Simulation summary

MgY2Zn2Cd2 (P-1) was studied in HSE06, where its density of states within about 0.4 eV of the Fermi energy equals 0.465 states/eV per atom.
Within HSE06, Fe₃Pt₂PdNi₆ (Pmm2) (at 5 GPa) is found to have a theoretical band gap of 0.00 eV.
Zn₂GaIn (Pmma) was studied in HISS, where its theoretical band gap equals 0.00 eV.
Within TPSS, PtAu (R3̄m) is found to have a cell volume per atom of 16.3 Å3/atom.
Ga₂Al₈P₄Sb₅As (C2) (+1% biaxial strain in the (001) plane) was studied in PBEsol, where its effective mass of electrons equals 0.16 m₀.
Within PET-OMat-S (machine-learned potential), LaLuCu₂Ni₂ (P3̄m1) is found to have a lowest zone-centre optic mode frequency (negative when imaginary) of 66.15 cm-1.
Ni3AgCuIn3 (Pmm2) (on the lattice of Ni3AgCuAl3) was studied in r2SCAN, where its theoretical band gap equals 0.00 eV.
PN₂Br₅ (P1) was studied in PBEsol+D3 (remark: doubtful: it includes the strain energy of another functional's geometry), where its formation energy per atom equals -0.42 eV per atom.